ZnNaH3 (No. 221) was studied in PBE, where its ΔHf equals 0.0 eV per atom.